Computed values

compound, space group, theory, result
orthorhombic holmium scandate (HoScO3), Cmcm, optB86b-vdW, formation energy -3.75 eV atom⁻¹
rhombohedral BiPd2Li2, R-3m, r2SCAN, computed E_gap 0.00 eV
orthorhombic MnCaO2, Pmmn, r2SCAN+U, maximum local magnetic moment 4.25 μ_B; magnetisation μ0M 0.00 T; energy change from FM to the most stable non-FM ordering -22 meV per magnetic atom
monoclinic FeNa2CsF6, C2/m, r2SCAN+U, density 3.04 g/cc; energy relative to competing phases 176 meV atom⁻¹